Pt3Cu2Zn4 [C2/m] by DFT (r2SCAN) -> interband ε_2 at 3 eV 8.2, interband ε_2 at 5 eV 7.1